First-principles data

PrAsO4 [I41/a]
functional: r2SCAN
remark: 4f levels left out
pressure derivative of the band gap: 41.3 meV/GPa
computed change in band gap per unit volumetric strain: -5.98 eV
computed change in the smallest direct energy gap per unit volumetric strain: -5.98 eV
bulk modulus (K): 145 GPa

monoclinic Ag2Mg3F8 [C2/m, no. 12]
functional: r2SCAN
pressure derivative of the band gap: -4.4 meV/GPa
computed change in band gap per unit volumetric strain: 0.28 eV
computed change in the smallest direct energy gap per unit volumetric strain: 0.02 eV
bulk modulus (K): 62.8 GPa

cubic In3GaO6 [Ia-3, no. 206]
functional: r2SCAN
pressure derivative of the band gap: 32.4 meV/GPa
computed change in band gap per unit volumetric strain: -5.73 eV
computed change in the smallest direct energy gap per unit volumetric strain: -5.85 eV
bulk modulus (K): 177 GPa

monoclinic bismuth zinc titanate [Cm, no. 8]
functional: r2SCAN+rVV10
pressure derivative of the band gap: -66.8 meV/GPa
computed change in band gap per unit volumetric strain: 4.66 eV
computed change in the smallest direct energy gap per unit volumetric strain: 3.46 eV
bulk modulus (K): 69.7 GPa

Au2O(TeO3)2 [Pba2]
functional: r2SCAN+rVV10
pressure derivative of the band gap: -37.2 meV/GPa
computed change in band gap per unit volumetric strain: 1.32 eV
computed change in the smallest direct energy gap per unit volumetric strain: 1.37 eV
bulk modulus (K): 35.6 GPa

monoclinic Ca2VO4 [P21/c, no. 14]
functional: r2SCAN+U
pressure derivative of the band gap: -4.7 meV/GPa
computed change in band gap per unit volumetric strain: 0.45 eV
computed change in the smallest direct energy gap per unit volumetric strain: 0.10 eV
logarithmic volume derivative of the magnetic moment: 0.29
bulk modulus (K): 93.8 GPa

monoclinic Pb2Cu(BO3)2 [P21/c, no. 14]
functional: r2SCAN
pressure derivative of the band gap: -16.4 meV/GPa
computed change in band gap per unit volumetric strain: 0.94 eV
computed change in the smallest direct energy gap per unit volumetric strain: 2.76 eV
logarithmic volume derivative of the magnetic moment: 0.03
bulk modulus (K): 57.0 GPa

orthorhombic SrMgSi [Pnma, no. 62]
functional: r2SCAN
pressure derivative of the band gap: -35.1 meV/GPa
computed change in band gap per unit volumetric strain: 1.56 eV
computed change in the smallest direct energy gap per unit volumetric strain: 0.51 eV
bulk modulus (K): 44.4 GPa

monoclinic Fe3Cr2Si3O12 [Cc, no. 9]
functional: r2SCAN+U
pressure derivative of the band gap: -11.1 meV/GPa
computed change in band gap per unit volumetric strain: 1.87 eV
computed change in the smallest direct energy gap per unit volumetric strain: 1.82 eV
logarithmic volume derivative of the magnetic moment: 0.02
bulk modulus (K): 169 GPa

rhombohedral FeCrO3 [R-3, no. 148]
functional: r2SCAN+U
pressure derivative of the band gap: -6.1 meV/GPa
computed change in band gap per unit volumetric strain: 1.34 eV
computed change in the smallest direct energy gap per unit volumetric strain: 1.17 eV
logarithmic volume derivative of the magnetic moment: 0.22
bulk modulus (K): 221 GPa

orthorhombic Li2B3O4F3 [P212121, no. 19]
functional: r2SCAN
pressure derivative of the band gap: 112 meV/GPa
computed change in band gap per unit volumetric strain: -2.93 eV
computed change in the smallest direct energy gap per unit volumetric strain: -3.49 eV
bulk modulus (K): 26.1 GPa

trigonal Ba3ZrTi2O9 [P-3m1, no. 164]
functional: r2SCAN
pressure derivative of the band gap: 16.5 meV/GPa
computed change in band gap per unit volumetric strain: -2.87 eV
computed change in the smallest direct energy gap per unit volumetric strain: -2.10 eV
bulk modulus (K): 174 GPa

CaZrO3 [Pbam]
functional: r2SCAN
pressure derivative of the band gap: 21.1 meV/GPa
computed change in band gap per unit volumetric strain: -3.42 eV
computed change in the smallest direct energy gap per unit volumetric strain: -3.47 eV
bulk modulus (K): 162 GPa
experiment: CaZrO3 (Pnma): bulk modulus = 154 GPa

Sr2AgF6 [Cmce]
functional: r2SCAN
pressure derivative of the band gap: 5.7 meV/GPa
computed change in band gap per unit volumetric strain: -0.38 eV
computed change in the smallest direct energy gap per unit volumetric strain: 0.71 eV
logarithmic volume derivative of the magnetic moment: 0.08
bulk modulus (K): 67.4 GPa

rhombohedral BaNb2V2O11 [R-3m, no. 166]
functional: r2SCAN
pressure derivative of the band gap: 15.3 meV/GPa
computed change in band gap per unit volumetric strain: -1.37 eV
computed change in the smallest direct energy gap per unit volumetric strain: -1.39 eV
bulk modulus (K): 89.6 GPa

Bi2Mo3O12 [P21/c]
functional: r2SCAN
pressure derivative of the band gap: -99.9 meV/GPa
computed change in band gap per unit volumetric strain: 5.02 eV
computed change in the smallest direct energy gap per unit volumetric strain: 4.52 eV
bulk modulus (K): 50.3 GPa

tetragonal Ba4SnTe5 [I4/mmm, no. 139]
functional: r2SCAN+rVV10
pressure derivative of the band gap: -27.3 meV/GPa
computed change in band gap per unit volumetric strain: 0.93 eV
computed change in the smallest direct energy gap per unit volumetric strain: 0.93 eV
bulk modulus (K): 33.9 GPa

orthorhombic Zr3O3N2 [Cmc21, no. 36]
functional: r2SCAN
pressure derivative of the band gap: 7.1 meV/GPa
computed change in band gap per unit volumetric strain: -1.31 eV
computed change in the smallest direct energy gap per unit volumetric strain: -0.86 eV
bulk modulus (K): 183 GPa

cubic Ba2AgAs [Fm-3m, no. 225]
functional: r2SCAN+rVV10
pressure derivative of the band gap: -10.4 meV/GPa
computed change in band gap per unit volumetric strain: 0.39 eV
computed change in the smallest direct energy gap per unit volumetric strain: 0.85 eV
bulk modulus (K): 37.0 GPa

orthorhombic KNd(CO3)2 [Pmn21, no. 31]
functional: r2SCAN
remark: 4f levels left out
pressure derivative of the band gap: 23.1 meV/GPa
computed change in band gap per unit volumetric strain: -1.29 eV
computed change in the smallest direct energy gap per unit volumetric strain: -1.04 eV
bulk modulus (K): 56.1 GPa

orthorhombic Ba3WN4 [Pbca, no. 61]
functional: r2SCAN
pressure derivative of the band gap: 13.4 meV/GPa
computed change in band gap per unit volumetric strain: -0.64 eV
computed change in the smallest direct energy gap per unit volumetric strain: -0.70 eV
bulk modulus (K): 47.5 GPa

BaAgNbSe4 [P21/m]
functional: r2SCAN+rVV10
pressure derivative of the band gap: -78.5 meV/GPa
computed change in band gap per unit volumetric strain: 2.04 eV
computed change in the smallest direct energy gap per unit volumetric strain: 1.71 eV
bulk modulus (K): 26.0 GPa

rocksalt lead telluride [Fm-3m, no. 225]
functional: r2SCAN+rVV10
pressure derivative of the band gap: -48.5 meV/GPa
computed change in band gap per unit volumetric strain: 2.17 eV
computed change in the smallest direct energy gap per unit volumetric strain: 2.17 eV
bulk modulus (K): 44.7 GPa
experiment: pressure slope of the gap = -74 meV/GPa (295 K, direct gap, optical absorption edge), bulk modulus = 41.1 GPa (NaCl type, single crystal, 298 K, ultrasonic)

monoclinic NiCr2S4 [C2/m, no. 12]
functional: r2SCAN
pressure derivative of the band gap: -31.7 meV/GPa
computed change in band gap per unit volumetric strain: 2.53 eV
computed change in the smallest direct energy gap per unit volumetric strain: 1.46 eV
logarithmic volume derivative of the magnetic moment: 0.47
bulk modulus (K): 79.9 GPa

trigonal CaZn2N2 [P-3m1, no. 164]
functional: r2SCAN
pressure derivative of the band gap: 33.7 meV/GPa
computed change in band gap per unit volumetric strain: -4.55 eV
computed change in the smallest direct energy gap per unit volumetric strain: -4.55 eV
bulk modulus (K): 135 GPa

tetragonal Pd2MoO6 [P42/mnm, no. 136]
functional: r2SCAN
pressure derivative of the band gap: -12.5 meV/GPa
computed change in band gap per unit volumetric strain: 2.41 eV
computed change in the smallest direct energy gap per unit volumetric strain: 3.40 eV
logarithmic volume derivative of the magnetic moment: 3.64
bulk modulus (K): 193 GPa

orthorhombic CaP3O9 [C2221, no. 20]
functional: r2SCAN
pressure derivative of the band gap: -15.5 meV/GPa
computed change in band gap per unit volumetric strain: 0.79 eV
computed change in the smallest direct energy gap per unit volumetric strain: 0.76 eV
logarithmic volume derivative of the magnetic moment: 0.08
bulk modulus (K): 51.0 GPa

Pr2TiO5 [Pnma]
functional: r2SCAN
remark: 4f levels left out
pressure derivative of the band gap: 11.4 meV/GPa
computed change in band gap per unit volumetric strain: -1.51 eV
computed change in the smallest direct energy gap per unit volumetric strain: -1.59 eV
bulk modulus (K): 133 GPa

monoclinic LaSbF8 [P21/m, no. 11]
functional: r2SCAN
pressure derivative of the band gap: 4.3 meV/GPa
computed change in band gap per unit volumetric strain: -0.13 eV
computed change in the smallest direct energy gap per unit volumetric strain: -0.13 eV
bulk modulus (K): 30.4 GPa

triclinic AlTi2VO6 [P1, no. 1]
functional: r2SCAN+U
pressure derivative of the band gap: -6.2 meV/GPa
computed change in band gap per unit volumetric strain: 1.34 eV
computed change in the smallest direct energy gap per unit volumetric strain: 0.96 eV
logarithmic volume derivative of the magnetic moment: 0.51
bulk modulus (K): 215 GPa

orthorhombic La2FeN3 [Immm, no. 71]
functional: r2SCAN
pressure derivative of the band gap: -6.6 meV/GPa
computed change in band gap per unit volumetric strain: 1.02 eV
computed change in the smallest direct energy gap per unit volumetric strain: 1.03 eV
logarithmic volume derivative of the magnetic moment: 0.44
bulk modulus (K): 156 GPa

trigonal Rb2W3O9(TeO3) [P31c, no. 159]
functional: r2SCAN
pressure derivative of the band gap: -24.3 meV/GPa
computed change in band gap per unit volumetric strain: 1.14 eV
computed change in the smallest direct energy gap per unit volumetric strain: 1.10 eV
bulk modulus (K): 47.0 GPa